First-principles data

According to PBEsol on r²SCAN+rVV10 geometries, a short-circuited TiN(111)/Hf0.5Zr0.5O2(001)/TiN(111) capacitor with a polar Pca2_1 film and N-terminated electrodes (8 cation planes thick, ordered alloy, rock-salt TiN strained to fit the film, abrupt single-domain model, polarization counted from cubic fluorite, with 1/2 H added for each outermost cation at its top interface, at the top electrode) (remark: the same calculation in r2SCAN+rVV10 missed its lab check; an electrode reconstructed; includes any change in the interface's bonding) has a change in electron barrier height on polarisation reversal (pointing away from the electrode minus towards it) of -1.80 eV.
At the spin-polarized r²SCAN+rVV10 on geometries relaxed without spin level, a shorted metal-ferroelectric-metal structure of Pca2_1 Hf0.5Zr0.5O2(001) with W(110) as top and bottom electrodes (8 cation planes thick, ordered alloy, bcc W strained to fit the film, abrupt single-domain model, polarization counted from cubic fluorite, with V in place of all the outermost cations and 1/2 O added for each outermost cation at its top interface, at the top electrode) (remark: the same calculation in r2SCAN+rVV10 missed its lab check; sensitive to spin; includes any change in the interface's bonding) shows a change in electron barrier height on polarisation reversal (pointing away from the electrode minus towards it) of -0.41 eV.
At the PBEsol with a finer k-mesh on r²SCAN+rVV10 geometries level, a polar o-phase (Pca21) Hf0.5Zr0.5O2 (001) layer between two grounded Si-terminated CoSi2 (001) contacts (8 cation planes thick, ordered alloy, fluorite-type CoSi2 strained to fit the film, abrupt single-domain model, polarization counted from cubic fluorite, with 1/2 N added for each outermost cation at its top interface, at the bottom electrode) (remark: the same calculation in r2SCAN+rVV10 missed its lab check; the electrode is strained by up to 5.1%; includes any change in the interface's bonding) shows a change in electron barrier height on polarisation reversal (pointing away from the electrode minus towards it) of -0.11 eV.